According to r2SCAN+rVV10, monoclinic CeCl8Na2Sn [P2/m, #10] has a Ce 5d partial density of states at the Fermi level per eV per Ce atom of 0.087, a Ce 4f partial density of states at the Fermi level per eV per Ce atom of 4.72, a Sn 5s partial density of states at the Fermi level per eV per Sn atom of 0.93, a Sn 5p partial density of states at the Fermi level per eV per Sn atom of 0.004 and a Cl 3p partial density of states at the Fermi level per eV per Cl atom of 0.16.